First-principles data

Calculations on a Zn atom (neighbours O at 2.00, 2.01 and 2.03 Å; H at 1.62 Å; nearest metal Ga at 2.77 Å; 1.59 Å from the defect) at an O vacancy holding one H (charge 0; as H on metal; the missing O was bonded to 1 Ga and 2 Zn; nearest metals Zn at 1.6 Å, Ga at 1.9 Å, Zn at 1.9 Å, Ga at 3.3 Å and Ga at 3.4 Å) in Ga-Zn-O in the amorphous phase (Ga:Zn at. ratio 1:1) with LAK on r2SCAN geometries (remark: not checked against measurements; a learned potential made the glass; the isotropic part lacks core polarization; this form is never the stable one in HSE06) yield an isotropic part of the ⁶⁷Zn hyperfine interaction of -27.5 MHz, a ⁶⁷Zn hyperfine tensor eigenvalue closest to zero of -17.3 MHz, a ⁶⁷Zn hyperfine coupling Ayy (intermediate-magnitude principal value) of -29.1 MHz and a principal value of A(⁶⁷Zn) with the largest magnitude of -36.2 MHz.
With rev-vdW-DF2, we obtain for the band of the symmetric Si-O stretch of OH bonded to Si (mixed with the Si-O stretch of OH bonded to Si; one mode per cell) on amorphous SiO2 with 4.1 OH per nm² (1.5 nm² cell) (remark: one small patch, and a learned potential made the glass) an average length of the bonds undergoing the stretching vibration of 1.634 Å.
With r2SCAN on HSE06 geometries, we obtain for the Cu-Li pair (Cu_Zn–Liᵢ) in zincite (zinc(II) oxide) (charge +1, spin 1/2, about C1 symmetry, nucleus: Cu with 4 O at 1.87 to 2.29 Å and 1 Li at 2.41 Å, part of the defect and with the most spin) (remark: transition-metal guests' couplings missed their lab check; much of the isotropic part may be the PAW potential's error; the orbital term is left out, and may be large) a ⁶³Cu isotropic hyperfine constant of -148 MHz.
Calculations on the reaction Si3H8* → SiH3SiH2* + SiH3* on Ru/Si-terminated CsCl-type RuSi(110) precovered with 3.1 PF3 per nm² (supercell area of 0.97 nm²) with harmonic transition-state theory on rev-vdW-DF2 (remark: this method missed its lab check on clean surfaces' barriers; an adsorbate has partly split; it may split as it lands; the saddle has no imaginary mode on a rigid slab; the barrier may be too low, as DFT didn't follow the whole path) yield a log₁₀ of the forward rate constant kf (s⁻¹) at 200 °C of 1.3, a log₁₀ of the forward rate constant kf (s⁻¹) at 300 °C of 3.2 and a log₁₀ of the forward rate constant kf (s⁻¹) at 400 °C of 4.6.
Calculations on nitrogen ingress at the Si/Ti-terminated (0001) face of Ti₅Si₃ (2.1 N/nm², most stable site at depth ≤ 2.15 Å → most stable site at 2.15–4.3 Å depth) with BEEF-vdW on rescaled rev-vdW-DF2 geometries (remark: not checked against measurements) yield an overall energy barrier without zero-point correction of 3.34 eV.
Calculations on outward hopping of atomic P at the Ru(10-10) facet (1.4 phosphorus atoms per square nanometre, from its most stable site 2.15 to 4.3 Å down to its most stable site on the surface) with r2SCAN+rVV10 on rescaled rev-vdW-DF2 geometries (remark: not checked against measurements; metastable, as a structure with a displaced host atom lies over 1 eV lower; the saddle leads to a state with a displaced host atom; not the effective barrier, as the route passes a lower minimum that would trap the atom) yield a saddle-point energy relative to the initial site, ZPE not included of 0.01 eV.
With ωB97M-V/SMD//B3LYP-D4, we obtain for the aqueous cleavage of the Si-O bond of Si(OH)F2-OH by F⁻ with NH4⁺ (3 further explicit waters, etchant at 1 mol/L, its parts already together, associative path) (remark: this method missed its lab check) a ΔG‡ at 25 °C (maximum rise in G from the reactants or any prior minimum) of 55.5 kJ mol⁻¹ and a per-bond log10 TST rate (rate in s⁻¹) for 1 M preassociated etchant at T = 25 °C of 3.1.
Calculations on the gas-phase proton-transfer reaction SiHBr₃ + H₂ → SiH₂Br₂ + HBr with CCSD(T)//ωB97X-D3(BJ) (remark: the same calculation in ωB97M-V missed its lab check on activation energies; its basis overbinds saddles with such heavy atoms, so the barrier is probably too low) yield a ΔH‡(298 K) relative to separated reactants on the singlet surface of 232.2 kJ mol⁻¹.
With HSE06 on r2SCAN geometries, we obtain for an In atom (bonded to 6 O; 3.89 Å from the defect) at an O vacancy with one H 2.2 Å away (charge -1; as H on metal; the missing O was bonded to 2 Ga and 1 Zn; the metals nearest to the vacant site are Ga at 1.6 Å, Ga at 1.6 Å, Zn at 2.1 Å, Ga at 3.2 Å and Zn at 3.4 Å) in amorphous InGaZnO4 (cooled at 3 K/ps) (remark: such values missed their lab check, which had only other elements; a learned potential made the glass; metals trap two of the electrons, and in HSE06 such forms are almost never as stable as charge +1) a C_Q(¹¹⁵In) of -201 MHz.
With LDA + Kubo-Greenwood on PBEsol geometries, we obtain for randomly placed V atoms on Ti sites in TiSi2 (Fddd) (11.9 per 100 lattice sites, or 36% of the Ti sites, atoms at rest, averaged over directions) (remark: the extrapolation to zero broadening is over 20% unsure) a residual resistivity ρ0 of 38.5 μΩ cm and a ratio of residual resistivity ρ0 to defect content of 3.2 μΩ cm per % of sites.
With ωB97M-V//r2SCAN+rVV10, we obtain for the reaction Cd* + 2 F* + HBr(g) → Cd vacancy + CdFBr(g) + HF(g) at a top Cd atom (originally bonded to 7 F) on CdF2(111) (1.50 nm² cell) (remark: r2SCAN+rVV10 missed its lab check on which materials etch) an overall ΔE per removed atom of 3.59 eV.
Calculations on an O atom (bonded to 1 In, 1 Ga and 1 Zn; 2.92 Å from the defect) at an O vacancy holding one H (charge +1; as H on metal; the missing O was bonded to 2 Ga and 1 Zn; nearest metals Ga at 1.7 Å, Zn at 2.2 Å, Ga at 2.9 Å, Ga at 3.0 Å and Zn at 3.3 Å) in amorphous In-Ga-Zn oxide (In:Ga:Zn = 1:2:1) with HSE06 on r2SCAN geometries (remark: such values missed their lab check; a learned potential made the glass; includes a lasting rearrangement of the glass) yield a ¹⁷O QCC (C_Q) of 5.45 MHz.
With G0W0@ωB97X-D3(BJ)//ωB97X-D3(BJ), we obtain for gaseous Rh(allyl) (name: (allyl)rhodium) (remark: not checked against measurements) a binding energy of the occupied level numbered 7 from the HOMO, degenerate sets counted once of 12.9 eV, a binding energy of the occupied level numbered 8 from the HOMO, degenerate sets counted once of 13.7 eV, a binding energy of the occupied level numbered 9 from the HOMO, degenerate sets counted once of 14.4 eV, a binding energy of the occupied level numbered 10 from the HOMO, degenerate sets counted once of 16.1 eV, a binding energy of the occupied level numbered 11 from the HOMO, degenerate sets counted once of 18.4 eV and a binding energy of the occupied level numbered 12 from the HOMO, degenerate sets counted once of 21.4 eV.
Calculations on hafnium on the silicon site near the HfO₂/silicon(001) interface (1.3 Å into the Si from interface 2, the lower (001) face of Si against HfO2, at a site bonded to 4 Si) with DFT-HSE06 (remark: one site in one model; includes a wider rearrangement of the stack; not converged with the cell's size; its depth differs with its charge) yield a (+2/0) charge transition level above the Si VBM of 0.59 eV, a CTL (+2/0) depth below the Si CBM of 0.54 eV, a (+2/0) charge transition level above the a-HfO₂ VBM of 3.44 eV and a trap depth below the conduction band of amorphous HfO₂, +2/0 transition of 2.11 eV.
With optB88-vdW//rev-vdW-DF2, we obtain for Hf(NH3)CpCl3 adsorbed on Hf/N-terminated HfN(100) (remark: the same calculation in rev-vdW-DF2 missed its lab check; an adsorbate's ring lies on the surface, and has nearly left its metal) a ΔEf (vs. Hf(s), CH₄(g), HCl(g), NH₃(g), H₂(g)) of -4.57 eV.
With DFT-r2SCAN, we obtain for an O atom (neighbours Ga at 1.90 Å (which has 4 O), Ga at 1.91 Å (3 O), In at 2.08 Å (4 O); 2.65 Å from the defect) at an O vacancy holding one H (charge 0; as H on metal; the missing O was bonded to 3 Ga; nearest metals Ga at 1.8 Å, Ga at 2.1 Å, Ga at 2.3 Å, Zn at 2.8 Å and Ga at 3.1 Å) in amorphous InGaZnO_x (In/Ga/Zn molar ratio 1/4/1) (remark: not checked against measurements; a learned potential made the glass; this form is never the stable one in HSE06) a one-third of the trace of the ¹⁷O hyperfine tensor of -62.4 MHz, a ¹⁷O hyperfine coupling Axx (smallest-magnitude principal value) of -54.0 MHz, an intermediate-magnitude principal component of the oxygen-17 hyperfine interaction of -54.2 MHz and a largest-magnitude principal value of the ¹⁷O hyperfine tensor of -78.9 MHz.
Calculations on Ta₄₈Al₁₂N₄₀ as a non-crystalline solid (simulated melt quench, clamped nuclei) with LDA + Kubo-Greenwood on PBEsol geometries (remark: the same calculation in r2SCAN missed its lab check on glasses; a learned potential made the glass) yield a residual resistivity of 262 μΩ cm.
Calculations on the band of the antisymmetric Si-Cl stretch of Cl bonded to Si (one mode per cell) at the reacting site after the step SiCl4 → SiCl3* + Cl* on clean (-111) facet of m-HfO₂ (1.3 nm² surface cell) with rev-vdW-DF2 (remark: the product may have lower forms) yield an average length of the bonds undergoing the stretching vibration of 2.038 Å.
Calculations on an O atom (of a hydroxyl; neighbours Ga at 2.04 Å (which has 5 O), Zn at 2.19 Å (5 O), In at 2.21 Å (7 O); H at 0.974 Å; 0.97 Å from the defect) at interstitial H (charge +1; as a hydroxyl; nearest metals Zn at 2.3 Å, Ga at 2.4 Å, In at 2.6 Å, Ga at 3.0 Å and In at 3.0 Å) in amorphous In-Ga-Zn oxide (In:Ga:Zn = 3:2:1) with r2SCAN with a full core hole (remark: such values missed their lab check; a learned potential made the glass) yield a shift in the O K-edge absorption threshold with respect to the same atom without the defect of 1.90 eV and a change in oxygen K-edge X-ray absorption centroid energy from that of the same atom without the defect of 0.91 eV.
With DFT-HSE06, we obtain for a C vacancy near the SiO₂/4H-SiC(11-20) interface (in 4H-SiC, 6.9 Å from interface 1, site coordinated by 4 Si) (remark: one site in one model; a metastable level; this method missed its lab check; includes rebonding) a vertical (-1 → -2) level relative to the valence band maximum of 4H-SiC of 3.53 eV, a reorganization energy in the final charge state, q = -1 → -2 of 0.85 eV, a vertical (-2 → -1) level relative to the valence band maximum of 4H-SiC of 2.15 eV, a reorganization energy in the final charge state, q = -2 → -1 of 0.53 eV and a configuration-coordinate difference ΔQ between the -1 and -2 charge states of 3.8 amu^½ Å.
With ωB97M-V//ωB97X-D3(BJ), we obtain for the gas-phase proton-transfer reaction BCl₃ + (CH₃)₃CNH₂ → BCl₂NHC(CH₃)₃ + HCl an enthalpy of reaction at 298 K of -57.7 kJ mol⁻¹, a free enthalpy of reaction ΔrG at 100 °C and 1 bar of -48.7 kJ mol⁻¹, a free enthalpy of reaction ΔrG at 200 °C and 1 bar of -45.9 kJ mol⁻¹, a free enthalpy of reaction ΔrG at 300 °C and 1 bar of -43.1 kJ mol⁻¹ and a free enthalpy of reaction ΔrG at 400 °C and 1 bar of -40.4 kJ mol⁻¹.
Calculations on the nearest metal to an H on metal at an O vacancy holding one H (charge -1; with two electrons trapped on metals) in amorphous InGaZnO_x (In/Ga/Zn molar ratio 4/2/3) with HSE06 on r2SCAN geometries (remark: such values missed their lab check; a learned potential made the glass; most sites may ionize in a larger cell; most sites are probably less stable than at charge +1) yield a mean abs(C_Q) of ⁶⁷Zn for 8 sites with Zn as that atom of 22.0 MHz, a smallest absolute ⁶⁷Zn NQCC (C_Q) of 8 sites with Zn in that position of 14.7 MHz, an upper end of the range of ⁶⁷Zn C_Q magnitudes across 8 sites occupied by zinc of 32.5 MHz and a 1σ dispersion in the magnitude of C_Q (e²qQ/h) for ⁶⁷Zn over 8 zinc sites of 6.2 MHz.
With DFT-r2SCAN, we obtain for the N-O pair (NP–OP) in zinc blende gallium(III) phosphide (F-43m) (charge -1, C1 symmetry, local vibrational mode: the 4th highest of 5) (remark: the cell may be too small) a harm. freq. of 451 cm^-1, a harmonic LVM frequency with the defect's ¹⁶O replaced by ¹⁸O of 450 cm^-1 and a harmonic vibrational frequency with the defect's ¹⁴N replaced by ¹⁵N of 439 cm^-1.
With DD-PBE0 on r2SCAN geometries, we obtain for an Co atom dissolved interstitially in amorphous Nb₂O₅ (in charge state +2, EF = (E_VBM + E_CBM)/2, averaged over the most favourable site per cell) (remark: not checked against measurements; a learned potential made the glass) a solution energy (atomic Co reference) of -6.24 eV.
With rev-vdW-DF2, we obtain for Cl diffusion along the coincidence interface of Rh(111) with two sheets of graphene (matched at 13:16 surface cells, rotated by 13.9°, graphene strained by -1.6% and -1.6%) (remark: the same calculation in r2SCAN missed its lab check; an idealized interface) a Q along [-101] (formation + migration) of 0.64 eV, a Q along [1-21] (formation + migration) of 0.64 eV, an activation energy in the easiest direction minus the bulk value of -2.31 eV and an effective boundary activation energy with segregation, Qgb + E_seg, minus the bulk activation energy (lowest-Q direction) of -5.15 eV.
With r2SCAN+rVV10, we obtain for a single Mn adatom on Mo(110) under 3% of biaxial compression (remark: this method missed its lab check on metal adatoms) an Ead, free-atom reference (negative for exothermic adsorption) of -3.317 eV.
With rev-vdW-DF2//r2SCAN+rVV10, we obtain for InMe3 adsorbed on GaN(0001), with three F for every four top Ga atoms (coverage 0.95 per nm², reacted: split into InC2H6 (on F and Ga) and CH3 (on Ga), 1 In-C bond opened) (remark: not checked against measurements; the slab has an unscreened polarization field) an energy change on reactive adsorption of the gas-phase molecule (negative if exothermic) of -3.28 eV.
With RPBE on r2SCAN+rVV10 geometries, we obtain for (0001)-oriented wurtzite Al₀.₆₇Sc₀.₃₃N between short-circuited titanium-terminated TiN(111) electrodes (8 cation planes thick, ordered alloy with zigzag chains of the rarer cation, rock-salt TiN strained to fit the film, single domain, with Ga in place of all the outermost cations at its top interface) (remark: not checked against measurements; the electrode is strained by up to 5.6%; an interface reacted; carriers spilled into the film in r2SCAN+rVV10, so barriers and fields reflect a pinned band edge, not the interface) a polarisation-induced change in mean electron barrier Δφn (both interfaces, up state minus down state) of -0.03 eV.
With non-spin-polarized r2SCAN+rVV10//rev-vdW-DF2 in VASP, we obtain for the H₂O* + I* → HI* + OH* step on the (110) surface of W (remark: the same calculation in rev-vdW-DF2 missed its lab check; these minima needn't be the lowest) a forward reaction barrier relative to the local minimum directly before the TS of 1.053 eV and a reverse barrier from the local minimum just after the transition state of 0.017 eV.
With r2SCAN+rVV10, we obtain for a surface N atom (bonded to H and 3 Ti, and to Hf of the adsorbate; donating an H bond to O; level with the adsorbate-free surface's top heavy atom; one of 3 alike) beside intact adsorbed Hf(OMe)4 on NH-terminated TiN(111) (1 ML of NH on the sites of the next N layer) (surface coverage 1.08 nm⁻²) (remark: an idealized termination) a bond distance R(N–H) of 1.03 Å, a minimum N–Ti bond length of 2.02 Å, a longest N-Ti bond distance of 2.10 Å, a d(N–Hf_ads) of 2.53 Å and a length of the hydrogen bond donated to oxygen, measured between H and the acceptor of 1.91 Å.
With r2SCAN+rVV10, we obtain for the reaction 1/2 Br2(g) → Br(surface) on Br-covered 4H-SiC(11-20) (bare starting surface, 7.5 Br nm⁻²) (1.07 nm² supercell) (remark: this method missed its lab check on metals) an average ΔE of reaction over the coverage range from zero to the present coverage of -1.90 eV and an average ΔE of reaction over the coverage range from 3.7 per nm² to the present coverage of -1.80 eV.
With DFT-HSE06, we obtain for interstitial H near the interface of Al2O3 on Si(001) (0.0 Å into the amorphous Al2O3 from interface 2, the lower (001) face of Si against Al2O3, bonded to 1 Si at charge +1, bonded to 1 Si at charge -1) (remark: one site in one model; a metastable level; its rebonding leaves an atom further out short of a bond; this method missed its lab check) a (+1/0) charge transition level above the Si VBM of 0.99 eV, a CTL (+1/0) depth below the Si CBM of 0.14 eV, a (+1/0) charge transition level above the a-Al₂O₃ VBM of 4.41 eV and a trap depth below the conduction band of amorphous Al₂O₃, +1/0 transition of 1.03 eV.